formula; system; functional; remark; initial-state In 1s binding-energy shift (relative to its element's mean in the defect-free film) [eV]; initial-state In 1s binding-energy shift (relative to the same atom without the defect) [eV]
amorphous In-Ga-Zn oxide (In:Ga:Zn = 3:1:2); "In atom (bonded to 5 O; 2.53 Å from the defect) at an O vacancy holding one H (charge +1; as H on metal; the missing O was bonded to 3 In and 1 Zn; nearest metals Zn at 1.8 Å, In at 2.1 Å, In at 2.5 Å, In at 2.6 Å and Zn at 3.6 Å)"; r2SCAN meta-GGA; "not checked against measurements; a learned potential made the glass; without the cell's charged background, about 0.2 eV higher per unit of positive charge; with the core hole its sign may differ"; 0.06; 0.25